Calculated properties

formula  case  method  remark  result
the reaction Al(CH3)3* + CuCl* → Al(CH3)3Cl* + Cu* on Cu(111)  -  optB88-vdW//rev-vdW-DF2  this method puts whole depositions too far uphill  reaction energy with each species adsorbed separately 0.18 eV
(101) surface of α-cristobalite SiO2 with 4.9 Si–H bonds per nm²  reaction MoOCl4 → MoOCl4* (with its Mo=O added across a bond of the surface's Si, which opens), 1.63 nm² cell  ωB97M-V//r²SCAN+rVV10  not checked against measurements  E(adsorbed products) − E(separated reactants) 0.81 eV
breakdown of HCOOH* into HCO* and OH* on an Mo(110) surface carrying a preadsorbed F layer of 7.1 atoms per nm²  1.12 nm² cell  r²SCAN+rVV10//rev-vdW-DF2  not checked against measurements; the layer rearranges into a higher form than its reference, and a lower one may exist  reaction energy with each species adsorbed separately -1.19 eV
bond scission in adsorbed AlH2(N(CH3)2) yielding the adsorbates AlH2 and N(CH3)2 on the W(110) facet  -  rev-vdW-DF2  this method puts whole depositions too far uphill  reaction energy with each species adsorbed separately 0.01 eV
the reaction Me-amd* + NH3* → HMe-amd* + NH2* on Ir(111)  HMe-amd: N,N'-dimethylacetamidine, Me-amd: N,N'-dimethylacetamidinate  RPBE//rev-vdW-DF2  not checked against measurements  reaction energy with each species adsorbed separately 0.88 eV
SiF2(ads) → SiF(ads) + F(ads) on Si-terminated C54-phase TiSi2(111)  -  rev-vdW-DF2  not checked against measurements  reaction energy with each species adsorbed separately 0.42 eV
conversion of adsorbed Ti(N(CH3)2)2Cl2 and AlH3 species into adsorbed Ti(N(CH3)2)2Cl and AlH3Cl species on Al3Ti(110) with Al termination  -  RPBE//rev-vdW-DF2  this method puts whole depositions too far uphill  reaction energy with each species adsorbed separately -0.24 eV
*MoO(OH) → *MoO + *OH on the Si-terminated (110) facet of Mo3Si  -  r²SCAN+rVV10//rev-vdW-DF2  this method puts whole depositions too far uphill  reaction energy with each species adsorbed separately 0.52 eV
OH-covered Cu2O(100) (5.6 bridging OH per nm²), a model for native Cu oxide  reaction HfCl4 → HfCl3* + Cl* at a full inhibitor layer of ethanol (bound by EtOH + OH* → C2H5O* + H2O; 5.6 per nm²), less one molecule per cell,, 1.43 nm² cell  HSE06-D3(BJ)//r²SCAN+rVV10  not checked against measurements; a product has no bond to the surface, and might desorb  E(adsorbed products) − E(separated reactants) -1.81 eV
amorphous MoO3 with 4.1 OH per nm² (a model of molybdenum's native oxide), carrying the product of Mo(CO)6 → Mo(CO)5* + CO  reaction Mo(CO)5* + H2 → Mo(CO)4(H2)* + CO, 1.46 nm² cell  r²SCAN+rVV10  not checked against measurements; its electronic state is in doubt; one patch of a glass that a learned potential made; the precursor's own reaction is doubtful  reaction energy from the separated reactants to the separated products 0.90 eV
Cl-terminated Si(100)-(2×1), one Cl per dimer atom  etch step (*Si)SiCl3 + HCl(g) → *SiH + SiCl4(g) (HCl breaking the last Si-Si back bond; once the site has reacted with 2 Cl2; Ge in place of one of the site's Si neighbours), 1.18 nm² cell  r²SCAN+rVV10  not checked against measurements; includes the strain of a crowded layer; other bonds change too  reaction energy from the separated reactants to the separated products -2.95 eV; reaction energy with products still adsorbed, relative to the separated reactants -3.27 eV; desorption energy of the gaseous reaction product 0.32 eV
H-transfer step from adsorbed CH3CH2O to the Rh(111) surface, CH3CH2O* → CH3CHO* + H*  -  RPBE//rev-vdW-DF2  not checked against measurements  reaction energy with each species adsorbed separately 0.02 eV